Computed values

- AlIrO3 (space group P63/mmc), (10-13) surface: r²SCAN surface energy σ 2.41 J/m^2
- Re4Ta3Ti (space group Im-3m, no. 229): r²SCAN bulk modulus B0 284 GPa
- PbNaP (space group P63mc, no. 186): HSE calculated lowest direct bandgap 1.00 eV
- Sc2BiO2 (space group I4/mmm, no. 139): GGA-PBEsol electron-phonon resistivity at 300 K along the direction of highest conductivity 23.41 μΩ-cm, electrical resistivity anisotropy ratio (max/min) 171.81, Ziman resistivity ρe-ph at T = 77 K 8.49 μΩ-cm, temperature coefficient of resistivity (TCR) due to electron-phonon scattering at 300 K 0.338 % per K, electron momentum relaxation time at 300 K (Drude model) 5.6 fs, plasma frequency (PBEsol) 4.99 eV
- rock salt neodymium monoxide: r2SCAN+rVV10 (remark: 4f levels left out) calculated Eg 0.00 eV; vs lab value: band gap = 0 eV (NaCl type, metallic, no gap)
- BeSiO3 (space group Aem2), temperature: 300, grain: 20: HSE largest eigenvalue of the κl tensor at 300 K (HSE06 + BTE) 43.51 W/mK, Tr(κL)/3 of the isotope-pure crystal at 300 K from the phonon Boltzmann equation with HSE06 35.21 W/mK, fraction of the scattering of heat-carrying phonons arising from four-phonon (4ph) processes in an HSE06 Boltzmann transport calculation at 300 K 8.4 %, phonon mean free path at 50% cumulative lattice thermal conductivity at 300 K (BTE, HSE06) 123.2 nm, BTE-calculated a-axis lattice thermal conductivity κL at T = 300 K at the HSE06 level 26.23 W/mK, κL along b at 300 K (BTE, HSE06) 35.46 W/mK
- NiCuCaO4 (space group Pnma, no. 62): r²SCAN (remark: the magnetic order is undecided) max. atomic moment 0.90 μ_B, net magnetization 0.17 T, magnitude of the spin polarization at the Fermi level 100 %, min(E_non-FM) − EFM -96 meV per magnetic atom
- Pd2Li2H3 (space group Cmmm, no. 65): r²SCAN magnetic moment per atom 0.00 μB/atom
- La2NiHfO6 (space group P21/c): r2SCAN+U formation enthalpy -3.35 eV per atom
- WTiSr2N4 (space group P4mm, no. 99): r²SCAN calculated Eg 0.00 eV
- ZrRuSi2 (space group Cmcm): r²SCAN formation enthalpy -0.73 eV per atom
- Cd2Mg3Sr (space group P6/mmm, no. 191), compare: mixture: LDA against the same mixture relaxed again E(compound) − E(competing-phase mixture) in DFT-LDA 5 meV/atom